{"compound": "germanium-I", "system": "O-C pair (O_i–C_Ge), experimental lattice constants, q = 0", "method": "r2SCAN", "Ge QTAIM charge (single atom, 3.5 Å from the defect centre, lower-valued of 2 site types there) [e]": -0.03, "Bader charge on a single Ge atom at 3.5 Å from the defect centre, the higher of 2 distinct values there [e]": 0.03, "Ge Bader charge averaged over 2 atoms located 3.9 Å from the center of the defect [e]": 0.00, "Ge Bader charge averaged over 2 atoms located 4.6 Å from the center of the defect [e]": -0.02, "Bader partial charge q on one germanium atom lying 5.1 Å from the defect center [e]": -0.03, "Ge Bader charge averaged over 2 atoms located 6.1 Å from the center of the defect [e]": -0.01}